Calculations on rhombohedral CaIn₂As₂ in No. 166 with r2SCAN+rVV10 yield a shear modulus of 34 GPa and a Young's modulus of 85 GPa.
Calculations on monoclinic Na₂FeMoO₄ in No. 10 with r2SCAN+U yield a shear modulus of 71 GPa and a Young's modulus of 177 GPa.
With r²SCAN, we obtain for Zr6O2N in Pnnm a shear modulus of 104 GPa and a Young's modulus of 259 GPa.
With r2SCAN+rVV10, we obtain for Tl2OsCOBr2F3 in P21/c a shear modulus of 7 GPa and a Young's modulus of 19 GPa.
With r2SCAN+U, we obtain for tetragonal MnNbO₄ in No. 109 a shear modulus of 83 GPa and a Young's modulus of 217 GPa.
With PBEsol, we obtain for orthorhombic Zr₂Ir₃Pt₃ in No. 47 a shear modulus of 154 GPa and a Young's modulus of 389 GPa.
Calculations on orthorhombic ZrV₁₀O₁₆ in No. 21 with r2SCAN+U yield a shear modulus of 54 GPa and a Young's modulus of 145 GPa.
Calculations on monoclinic Al₃O₅H in No. 15 with r²SCAN yield a shear modulus of 166 GPa and a Young's modulus of 405 GPa.
Calculations on α-MnSO₄ with r2SCAN+U yield a shear modulus of 37 GPa and a Young's modulus of 94 GPa.
Calculations on monoclinic VPdAu in No. 15 with r²SCAN yield a shear modulus of 62 GPa and a Young's modulus of 164 GPa.
With r2SCAN+rVV10, we obtain for monoclinic Re₃Se₄F in No. 12 a shear modulus of 26 GPa and a Young's modulus of 66 GPa.
Calculations on orthorhombic Pt₂InGe in No. 31 with r²SCAN yield a shear modulus of 46 GPa and a Young's modulus of 124 GPa.
Calculations on NaSc(CO3)2 in R-3 with r²SCAN yield a shear modulus of 34.7 GPa and a Young's modulus of 87.7 GPa.
Calculations on tetragonal Cu₂MnWTe₅ in No. 113 with r2SCAN+rVV10 yield a shear modulus of 17 GPa and a Young's modulus of 41 GPa.
Calculations on 2H-WS₂ in No. 194 with r2SCAN+rVV10 yield a shear modulus of 43 GPa and a Young's modulus of 105 GPa. As measured, WS2 (P63/mmc) has a Young's modulus of 302.4 GPa (monolayer).
With r2SCAN+U, we obtain for Mg6Ni3Fe2O12 in C2/m a shear modulus of 110 GPa and a Young's modulus of 275 GPa.
With r²SCAN, we obtain for K2Cd4MnO4(ClO4)(OH)8 in P1 a shear modulus of 12 GPa and a Young's modulus of 32 GPa.
Calculations on trigonal CdFe₂S₄ in No. 164 with r2SCAN+rVV10 yield a shear modulus of 16 GPa and a Young's modulus of 43 GPa.
Calculations on MgMn3GeSe2 in P4/nmm with r²SCAN yield a shear modulus of 17 GPa and a Young's modulus of 40 GPa.
With r²SCAN, we obtain for tetragonal SrCu₂S₂ in No. 141 a shear modulus of 17 GPa and a Young's modulus of 46 GPa.
Calculations on cubic FeBe₃ in No. 221 (ISPIN = 1) with r²SCAN yield a shear modulus of 56.8 GPa and a Young's modulus of 154 GPa.
Calculations on hexagonal Nb₃Mn₃BeSi₂ in No. 189 with r²SCAN yield a shear modulus of 114 GPa and a Young's modulus of 276 GPa.
Calculations on Cu2O(SeO3) in Cc with r2SCAN+U yield a shear modulus of 28 GPa and a Young's modulus of 75 GPa.
With r2SCAN+U, we obtain for trigonal FeMoO₃ in No. 163 a shear modulus of 85 GPa and a Young's modulus of 224 GPa.